Task: estimate the r²SCAN+rVV10 result for (2,4-dimethylpentadienyl)(ethylcyclopentadienyl)ruthenium adsorbed on a full inhibitor layer of bis(dimethylamino)dimethylsilane (bound by SiMe2(NMe2)2 → SiC6H17N2* + ½ H2; 1.9 per nm²), less one molecule per cell, on pristine Ru(0001) (1.57 nm² cell).
Answer: nearest-neighbour distance from the molecule's H to surface Ru 2.31 Å, elevation of the precursor's Ru above the highest non-hydrogen atom of the undisturbed layer -0.1 Å and net charge of the adsorbed molecule by Bader charge analysis -0.08 e